| crystal | symmetry | case | method | remark | result |
|---|---|---|---|---|---|
| monoclinic HfO2 | P21/c | La on Hf's site next to interstitial Cu, net spin 0 μB at charge 0 and 1 μB at charge -1, in a metastable form at charge 0 | DD-r2SCAN | one charge is never the lowest (negative U); such values missed their lab check | vertical photoionization energy (electron release from charge -1) 2.24 eV |
| InAlP2 | P-4m2 | Si interstitial | DD-RSH-CAM | a lower state may be missing; a charge may not be stable; this method missed its lab check | transition level above valence band (+3/+2) 0.34 eV; transition level below conduction band (+3/+2) 2.04 eV; transition level above valence band (0/-1) 2.14 eV; transition level below conduction band (0/-1) 0.23 eV; transition level above valence band (-1/-2) 2.19 eV; transition level below conduction band (-1/-2) 0.18 eV |
| α-Al2O3 | - | Ca at the Al position complexed with Si at the Al position, charge -2, atom: O with 1 Si at 1.67 Å, 2 Al at 1.83 to 2.02 Å and 1 Ca at 2.13 Å, 1.7 Å from the defect | r2SCAN ΔSCF | such values missed their lab check | core-level O 1s binding-energy shift (relative to the perfect crystal) -0.68 eV; initial-state part of the O 1s shift (relative to the perfect crystal) -0.53 eV; final-state (screening) part of the O 1s shift (relative to the perfect crystal) -0.15 eV |
| LaF3(0001) | - | ligand transfer F* + AlCl(CH3)2 → Cl* + AlF(CH3)2, which hands Cl to a top La atom (originally bonded to 9 F; already with 1 Cl in place of as many F), simulation cell with a 1.33 nm² cross-section parallel to the surface | HSE06-D3(BJ)//r2SCAN+rVV10 | not checked against measurements; other bonds change too; the ligand ends on another atom | reaction energy (from the most strongly bound state found to the separated products) 1.97 eV |
| zinc blende GaN with Zn on 4.17% of the cation sites and Sn on 4.17% of the cation sites | - | stress-free, one quasi-random Ga44Zn2Sn2N48 cell | HSE06 on r2SCAN+rVV10 geometries | this method missed its lab check | calculated band gap (counting any defect levels) 2.27 eV |
| wurtzite Al0.75Sc0.25N with Si on 6.25% of the cation sites and compensating vacancies on 2.08% of the cation sites | - | (0001) film at -2% biaxial strain, one quasi-random Al32Sc12Si3N48 cell, uniform polarization reversal through the layered hexagonal structure | PBEsol | the same calculation in r2SCAN+rVV10 missed its lab check; real films switch at far lower fields | intrinsic coercive field from the path's steepest slope (forward) 31.5 MV/cm; intrinsic coercive field from the path's steepest slope (backward) 32.6 MV/cm |
| ZrSi2 | Cmcm | neutral Si vacancy, rich limits set by the pure elements or spontaneous vacancies, ignoring other compounds | optB86b-vdW on r2SCAN geometries | not checked against measurements | formation energy (Zr-rich) 0.02 eV; formation energy (Si-rich) 1.02 eV |
| In-Ga-Zn oxide (amorphous, 10:1:1 metal atomic ratio) | - | Zn atom (bonded to 4 O at 1.90 to 2.01 Å), quenched, defect-free, sample ID 6 | LAK on r2SCAN geometries | such values missed their lab check; a learned potential made the glass | quadrupole coupling C_Q of ⁶⁷Zn -16.8 MHz |
| the reaction Al(iPr-amd)I* → AlI* + iPr-amd* on Al-terminated Ni2Al3(10-11) | - | iPr-amd: N,N'-diisopropylacetamidinate | RPBE//rev-vdW-DF2 | - | activation barrier from the adsorbed reactant 1.28 eV |
| fluorinated anatase TiO2(101), with 5.2 terminal F and 5.2 bridging F per nm² | - | O atom (bonded to H and C, and to Ti of the surface; donating an H bond to F) of intact adsorbed EtOH, coverage 0.86 per nm² | r2SCAN+rVV10 | - | bond length O-H 0.98 Å; bond length O-C 1.46 Å; bond length O-Ti (to the surface) 2.16 Å; hydrogen-bond length from H to its acceptor (donated to F) 1.77 Å; height above the adsorbate-free surface's top heavy atom 0.1 Å |
| formation of MoH(GeH3)Cl4 from MoCl4 and GeH4 by gas-phase oxidative addition | - | - | ωB97M-V//ωB97X-D3(BJ) | this method missed its lab check on transition metals' reaction enthalpies | reaction enthalpy at 298 K 128.9 kJ/mol; Gibbs energy of reaction at 100 °C and 1 bar 183.5 kJ/mol; Gibbs energy of reaction at 200 °C and 1 bar 198.0 kJ/mol; Gibbs energy of reaction at 300 °C and 1 bar 212.3 kJ/mol; Gibbs energy of reaction at 400 °C and 1 bar 226.3 kJ/mol |
| reaction Rh(EtCp)(chd)* → Rh(cyclo[C(CHCH3)CHCHCHCH])(chd)* + H* on Rh(111) precovered with 1.3 (EtCp) per nm² | - | 1.57 nm² cell, chd: 1,3-cyclohexadiene | RPBE//rev-vdW-DF2 | any barrier to entering the layer is left out | energy of the transition state relative to the gas-phase reactant 1.68 eV |